BaY3Pb2 (P4/nmm) was studied in PBE, where its ΔHf equals -0.5 eV/atom.
Sr2MnFeO6 (R3m) was studied in r2SCAN+U, where its ΔHf equals -2.4 eV/atom.
Within r2SCAN, GdNiBC (P4/nmm, tetragonal) is found to have a ΔHf of -0.5 eV/atom.
Within r2SCAN+rVV10, β-LiAsSe2 is found to have a ΔHf of -0.6 eV/atom.
K2Zr11NbTe8 (Cmmm, orthorhombic) was studied in r2SCAN, where its ΔHf equals -0.9 eV/atom.
Within r2SCAN+rVV10, BaSr2Pt3 (P-62m, hexagonal) is found to have a ΔHf of -0.8 eV/atom.
Li2RaBaH6 (Fm-3m) was studied in r2SCAN, where its ΔHf equals -0.6 eV/atom.
Within r2SCAN, L12 Pt3Pb (Pm-3m) is found to have a ΔHf of -0.1 eV/atom.
K2BiTaO6 (Fm-3m) was studied in r2SCAN+rVV10, where its ΔHf equals -2.1 eV/atom.
Li2BaTiS4 (I-42m, tetragonal) was studied in r2SCAN+rVV10, where its ΔHf equals -1.8 eV/atom.
PbGeTeO6 (P312, trigonal) was studied in r2SCAN+rVV10, where its ΔHf equals -1.5 eV/atom.
Within r2SCAN+rVV10, MgInIO6 (P42nm, tetragonal) is found to have a ΔHf of -1.5 eV/atom.
Within r2SCAN, FeCoP4 (P2/m, monoclinic) is found to have a ΔHf of -0.5 eV/atom.
Within r2SCAN, GeNbS2 (P-6m2) is found to have a ΔHf of -0.7 eV/atom.
Na3VO4 (Fmm2, orthorhombic) (ISPIN = 1) was studied in r2SCAN+U, where its ΔHf equals -2.2 eV/atom. Measurements on Na3VO4 (phase not stated) find a formation enthalpy of -1768 kJ/mol (298 K).
Zr2Pt2GaSb (I-42d, tetragonal) was studied in r2SCAN, where its ΔHf equals -1.1 eV/atom.